glassy InGaZnO4, O atom (bonded to 2 Ga and 1 Zn; 2.67 Å from the defect) at an O vacancy (charge +2; the missing O was bonded to 1 Ga and 2 Zn; nearest metals Zn at 2.3 Å, Zn at 3.0 Å, Ga at 3.4 Å, Zn at 3.5 Å and Ga at 3.6 Å) / LAK on r2SCAN geometries (remark: such values missed their lab check; a learned potential made the glass; includes a lasting rearrangement of the glass) / C_Q (e²qQ/h) of ¹⁷O: 4.78 MHz